Computed values

At the PET-MAD-S 1.6+D3(BJ) (machine-learned potential) level, ordered Ga0.2Al0.8As [Imm2] (-0.5% axial strain in the [001] direction) shows a V/N of 22.5 A^3/atom.

At the BLYP level, Sn2PbSi [P-4m2] shows an incompressibility of 31 GPa.